DFT results

## monoclinic KCuBr2F (space group P21/m, No. 11)
r2SCAN+rVV10 results
electron band mass: 5.70 m_0

## monoclinic C13H17Cl2NO (space group P21, No. 4)
r2SCAN+rVV10 results
2p-projected electron count per C site in the occupied bands: 2.8
band center ε_2p − E_VBM of occupied C states: -4.52 eV
1s-projected electron count per H site in the occupied bands: 0.7
band center ε_1s − E_VBM of occupied H states: -5.05 eV
2p-projected electron count per O site in the occupied bands: 4.6
band center ε_2p − E_VBM of occupied O states: -3.28 eV

## TiTaO4 (space group P21/c)
DFT-HSE06 results
calculated lowest direct bandgap: 1.91 eV
calculated band gap including spin-orbit coupling: 1.74 eV

## MgFeSi4O10 (space group P4/ncc)
r2SCAN+U results
3d-projected electron count per Fe site in the occupied bands: 6.1
band center ε_3d − E_VBM of occupied Fe states: -3.26 eV
3p-projected electron count per Si site in the occupied bands: 0.9
band center ε_3p − E_VBM of occupied Si states: -6.21 eV
2p-projected electron count per O site in the occupied bands: 5.2
band center ε_2p − E_VBM of occupied O states: -4.22 eV

## NaLi2I2Br (space group Cmc21)
r2SCAN+rVV10 results
energy offset between the first and second valence bands: 0.01 eV

## orthorhombic Zr12In3Bi (space group Pmmm, No. 47)
DFT-r2SCAN results
ρλ product along the least favorable axis: 24.5 ×10⁻¹⁶ Ω m²
degree of spin polarization of the current: 11 %

## triclinic C9H12Cl2NO4P (space group P-1, No. 2)
r2SCAN+rVV10 results
energy offset between the first and second valence bands: 0.00 eV

## monoclinic Sr2PbBiP (space group P21/m, No. 11)
r2SCAN+rVV10 results
hole effective mass along the b axis: 0.14 m_0
hole effective mass perpendicular to the ab plane: 0.59 m_0
effective mass of holes in the a direction: 1.2 m_0

## tetragonal La2Ni3ZnGe4 (space group P-4m2, No. 115)
DFT-r2SCAN results
ħω_p (intraband, unscreened): 4.42 eV
minimum Drude plasma frequency over polarization directions: 3.06 eV
lowest plasmon excitation energy: 15.03 eV
solar energy absorption of an opaque layer: 46 %
luminous transmittance of a 10 nm thick film: 32 %
energy width ΔE of the hyperbolic window: 0.00 eV

## triclinic CuPdCl4 (space group P-1, No. 2)
r2SCAN+rVV10 results
electron band mass: 4.10 m_0

## Fr2NaAmCl6 (space group Fm-3m)
r2SCAN+rVV10 results
Am-projected spin moment magnitude from a calculation with spin-orbit coupling: 5.52 μB
total spin moment M_spin with spin–orbit coupling (SOC): 5.83 μB per formula unit

## tetragonal Li2TlPS4 (space group I-42m, No. 121)
DFT-r2SCAN results
electron density-of-states effective mass: 0.85 m_0
effective DOS Nc (T = 300 K): 2e+19 cm^-3
energy distance from the lowest conduction band to the next: 0.91 eV
hole effective mass mp*: 0.60 m_0
valence band DOS mass: 3.4 m_0
effective density of states in the valence band at 300 K: 1.6e+20 cm^-3

## orthorhombic TaNb5Ru6 (space group Cmmm, No. 65)
DFT-r2SCAN results
E_f: -0.3 eV/atom

## monoclinic ErAcPdSe3 (space group P21/m, No. 11)
r2SCAN+rVV10 shifted to the HSE06 gap results
principal refractive index at 589 nm (42° from a): 3.12
index of refraction along b at a wavelength of 589 nm: 3.37
refractive index (589 nm, 26° from c): 3.40

## tetragonal MgPt7Ge2 (space group I4/mmm, No. 139)
DFT-r2SCAN results
E_f: -0.5 eV/atom

## orthorhombic Ti12InSn3 (space group Pmmm, No. 47)
DFT-r2SCAN results
Ti-projected spin moment magnitude from a calculation with spin-orbit coupling: 0.82 μB
total spin moment M_spin with spin–orbit coupling (SOC): 13.91 μB per formula unit

## orthorhombic ScHfCu10 (space group Pmmm, No. 47)
DFT-r2SCAN results
calculated band gap including spin-orbit coupling: 0.00 eV

## monoclinic PdIrTe4 (space group P2/m, No. 10)
r2SCAN+rVV10 results
remark: metallic, and in good metals electrons carry most of the heat
B/G: 1.96
longitudinal sound velocity vL: 3.34 km s⁻¹
transverse wave speed cT: 1.84 km s⁻¹
average speed of sound: 2.05 km s⁻¹
θ_Debye: 210 K
lower limit of lattice thermal conductivity: 0.46 W/mK

## HfTi12Sn3 (space group Pmmm)
DFT-r2SCAN results
5d-projected electron count per Hf site in the occupied bands: 3.3
normalized first moment of the occupied Hf 5d projected density of states about EF: -1.20 eV
3d-projected electron count per Ti site in the occupied bands: 2.9
normalized first moment of the occupied Ti 3d projected density of states about EF: -1.20 eV
5s-projected electron count per Sn site in the occupied bands: 1.4
normalized first moment of the occupied Sn 5s projected density of states about EF: -8.28 eV

## tetragonal U4Al7Si5 (space group I4/mmm, No. 139)
DFT-r2SCAN results
modulus of elasticity in shear: 75.2 GPa
E: 173 GPa
Poisson's ratio ν: 0.15
theoretical density: 7.27 g cm⁻³
bulk modulus: 81.8 GPa
elastic anisotropy index Aᵁ: 0.14

## rhombohedral La2ZnZrO6 (space group R-3, No. 148)
DFT-r2SCAN results
r2SCAN band gap without spin-orbit coupling: 4.28 eV

## ScPO4·2H2O (space group P21/c)
DFT-r2SCAN results
B/G: 1.94
longitudinal sound velocity vL: 6.49 km s⁻¹
transverse wave speed cT: 3.59 km s⁻¹
average speed of sound: 4.00 km s⁻¹
θ_Debye: 546 K
lower limit of lattice thermal conductivity: 1.6 W/mK

## monoclinic Zr3C2O (space group C2/m, No. 12)
DFT-r2SCAN results
imaginary dielectric function ε2 (interband only) at 3 eV: 5.0
imaginary dielectric function ε2 (interband only) at 5 eV: 8.8

## monoclinic bismuth titanate (Bi4Ti3O12) (space group C2/m, No. 12)
DFT-HSE06 results
calculated electronic band gap: 3.3 eV
experiment: Bi4Ti3O12 (phase not stated): band gap = 3.1 eV